When cubic perovskite strontium manganite (at the lattice parameters of SrVO3) is calculated with BLYP, the magnetization M is 0.61 Bohr magnetons per atom.